Task: estimate the r2SCAN+rVV10 and r2SCAN result for monoclinic Bi₄SeS₅ (space group C2/m, monoclinic).
Answer: mean longitudinal polar phonon 23 meV

Task: estimate the DFT-r2SCAN result for orthorhombic rubidium hydroxide (space group Cmc2₁, orthorhombic).
Answer: refractive indices for light polarised (along a) 1.572, refractive indices for light polarised (along b) 1.571 and refractive indices for light polarised (along c) 1.577